Crystal & Case & Theory & Remark & C_Q(¹⁷O) [MHz] \\
\hline
reduced-density amorphous InGaZnO$_{4}$ (ρ = 5.24 g cm⁻³) & O atom (bonded to 1 In, 1 Ga and 1 Zn; 3.55 Å from the defect) at interstitial H (charge -1; as a hydroxyl; nearest metals Zn at 2.4 Å, In at 2.6 Å, In at 3.0 Å, Ga at 3.2 Å and Ga at 3.2 Å) & LAK on r2SCAN geometries & such values missed their lab check; a learned potential made the glass; metals trap two of the electrons, and in HSE06 such forms are almost never as stable as charge +1; includes a lasting rearrangement of the glass & 5.31 \\